Simulation summary

According to DFT-r2SCAN, AlF (aluminum(I) fluoride) (I4mm, no. 107) has a net magnetic moment of 0.00 μB per atom.